Calculated properties

With ωB97M-V//r2SCAN+rVV10, we obtain for SF6 adsorbed on bare α-Al2O3(0001) (coverage 0.73 per nm², intact) (remark: not checked against measurements) an adsorption energy (negative if bound) of -0.44 eV.
With RPA@PBEsol//r2SCAN+rVV10, we obtain for the HCl adsorption complex on Si0.5Ge0.5(100)-(2x1) at an hydrogen coverage of one atom per dimer atom (molecularly adsorbed at 0.82 per nm²) (remark: not checked against measurements; one random arrangement of the alloy) an adsorption energy (negative if bound) of -0.14 eV.
Calculations on adsorbed H2S on an unsupported WSe2 monolayer (molecularly adsorbed at 0.66 per nm²) with RPA@PBEsol//r2SCAN+rVV10 (remark: not checked against measurements) yield an adsorption energy (negative if bound) of -0.12 eV.
Calculations on HF adsorbed on Pt(111), with a quarter layer of O in fcc hollows (2×2) (coverage 0.94 per nm², intact) with r2SCAN+rVV10 (remark: not checked against measurements) yield an adsorption energy (negative if bound) of -0.32 eV.
With rev-vdW-DF2//r2SCAN+rVV10, we obtain for EtSH adsorbed on bare β-Si3N4(0001) (coverage 0.67 per nm², intact) (remark: not checked against measurements; the surface is metastable, as it has a lower form; at best metastable, as a reacted form is lower in r2SCAN+rVV10) an adsorption energy (negative if bound) of -1.82 eV.
Calculations on atomic Cl adsorbed on Ru(0001), with a quarter layer of O in hcp hollows (2×2) (adsorbate loading of 0.99 per nm²) with rev-vdW-DF2 (remark: not checked against measurements) yield an adsorption energy (negative if bound) of -3.46 eV and an adsorption energy (against half a free Cl2 molecule) of -2.04 eV.
With HSE06-D3//r2SCAN+rVV10, we obtain for atomic H adsorbed on fluorinated anatase TiO2(101), with 5.2 terminal F and 5.2 bridging F per nm² (adsorbate loading of 0.86 per nm²) (remark: not checked against measurements; the program warned about an electronic state; a self-trapped state could be lower; the gap nearly closes, so it's sensitive to the cell and method) an adsorption energy (negative if bound) of -1.95 eV and an adsorption energy (against half a free H2 molecule) of 0.31 eV.
With vdW-DF2, we obtain for octafluorocyclobutane adsorbed on Mo(110), with half a layer of O in threefold hollows (2×1) (molecularly adsorbed at 0.89 per nm²) (remark: not checked against measurements) an adsorption energy (negative if bound) of -0.38 eV.